Calculated properties

TiWC2 in No. 160 by r²SCAN => energy of formation -0.57 eV/atom
LiEuN in No. 131 by r²SCAN => bulk modulus 69 GPa
RbRhS2 in No. 166 by r2SCAN+rVV10 => net moment 0.00 μB/atom
Ni3Ru2Al6 in I4/mmm by r²SCAN => volume 12.7 Å³/atom
PrRu2B2(010) surface in No. 70 by r²SCAN => surface energy 2.04 J/m2
SrMgTe2 in Pnma by r2SCAN+rVV10 => net moment 0.00 μB/atom
NaHoGe2Te4 in No. 55 by r2SCAN+rVV10 => volume 29.8 Å³/atom
CsLaIr4Ge2Si2 in No. 99 by r²SCAN => bulk modulus 59 GPa